Simulation summary

Formula	Space group	Theory	Result
CsNaGe2	P21/c	DFT (r2SCAN)	minimum Ge–Ge interatomic distance 2.51 angstrom; minimum sodium–germanium bond distance d<sub>min</sub> 2.94 angstrom; minimum cesium–sodium bond distance d<sub>min</sub> 3.64 angstrom
Mg<sub>6</sub>Pd<sub>3</sub>Ga	Cmc2<sub>1</sub>	DFT (r2SCAN)	minimum magnesium–palladium bond distance d<sub>min</sub> 2.64 angstrom; minimum magnesium–gallium bond distance d<sub>min</sub> 2.72 angstrom
Y3AgIn2	P-3m1	DFT (r2SCAN)	minimum yttrium–silver bond distance d<sub>min</sub> 3.12 angstrom; minimum yttrium–indium bond distance d<sub>min</sub> 3.17 angstrom
BaSnRuO<sub>6</sub>	P-31c	DFT (r2SCAN)	minimum ruthenium–oxygen bond distance d<sub>min</sub> 1.92 angstrom; minimum tin–oxygen bond distance d<sub>min</sub> 2.06 angstrom; minimum barium–oxygen bond distance d<sub>min</sub> 2.72 angstrom
Mn<sub>2</sub>GaSe<sub>4</sub>	Fd-3m	DFT (r2SCAN)	minimum gallium–selenium bond distance d<sub>min</sub> 2.44 angstrom; minimum manganese–selenium bond distance d<sub>min</sub> 2.63 angstrom
Y<sub>2</sub>Pt<sub>4</sub>InAl<sub>3</sub>	P-4m2	DFT (r2SCAN)	minimum platinum–aluminum bond distance d<sub>min</sub> 2.42 angstrom; minimum platinum–indium bond distance d<sub>min</sub> 2.67 angstrom; minimum yttrium–platinum bond distance d<sub>min</sub> 3.13 angstrom
Co2TaS3	P21/m	r²SCAN+rVV10	minimum cobalt–sulfur bond distance d<sub>min</sub> 2.28 angstrom; minimum tantalum–sulfur bond distance d<sub>min</sub> 2.37 angstrom
WMo<sub>2</sub>Cl<sub>12</sub>	P-31m	r²SCAN+U+rVV10	minimum tungsten–chlorine bond distance d<sub>min</sub> 2.30 angstrom; minimum molybdenum–chlorine bond distance d<sub>min</sub> 2.47 angstrom
RbCuRuF<sub>6</sub>	C2/c	DFT (r2SCAN)	minimum copper–fluorine bond distance d<sub>min</sub> 1.89 angstrom; minimum ruthenium–fluorine bond distance d<sub>min</sub> 1.96 angstrom; minimum rubidium–fluorine bond distance d<sub>min</sub> 2.85 angstrom
Hf<sub>2</sub>Pt<sub>3</sub>	I4/mmm	DFT (r2SCAN)	minimum hafnium–platinum bond distance d<sub>min</sub> 2.74 angstrom; minimum Pt–Pt interatomic distance 2.86 angstrom
MgPd<sub>2</sub>In<sub>4</sub>	R-3m	DFT (r2SCAN)	minimum magnesium–palladium bond distance d<sub>min</sub> 2.69 angstrom; minimum palladium–indium bond distance d<sub>min</sub> 2.75 angstrom
K<sub>3</sub>La<sub>2</sub>PaS<sub>6</sub>	C2/m	r²SCAN+rVV10	minimum protactinium–sulfur bond distance d<sub>min</sub> 2.79 angstrom; minimum lanthanum–sulfur bond distance d<sub>min</sub> 2.91 angstrom; minimum potassium–sulfur bond distance d<sub>min</sub> 3.16 angstrom
Fr<sub>3</sub>Mn<sub>2</sub>Br<sub>8</sub>	R-3m	r²SCAN+U+rVV10	minimum manganese–bromine bond distance d<sub>min</sub> 2.45 angstrom; minimum francium–bromine bond distance d<sub>min</sub> 3.59 angstrom
Sr<sub>3</sub>CaSb<sub>2</sub>	Ibam	r²SCAN+rVV10	minimum calcium–antimony bond distance d<sub>min</sub> 3.37 angstrom; minimum strontium–antimony bond distance d<sub>min</sub> 3.39 angstrom
CaNiSbO(PO<sub>4</sub>)<sub>2</sub>	Pnma	r²SCAN+U	minimum phosphorus–oxygen bond distance d<sub>min</sub> 1.52 angstrom; minimum antimony–oxygen bond distance d<sub>min</sub> 1.91 angstrom; minimum nickel–oxygen bond distance d<sub>min</sub> 2.06 angstrom; minimum calcium–oxygen bond distance d<sub>min</sub> 2.33 angstrom
CaFe<sub>2</sub>Ti<sub>2</sub>(PO<sub>4</sub>)<sub>6</sub>	R3	r²SCAN+U	minimum phosphorus–oxygen bond distance d<sub>min</sub> 1.52 angstrom; minimum titanium–oxygen bond distance d<sub>min</sub> 1.88 angstrom; minimum iron–oxygen bond distance d<sub>min</sub> 1.91 angstrom; minimum calcium–oxygen bond distance d<sub>min</sub> 2.39 angstrom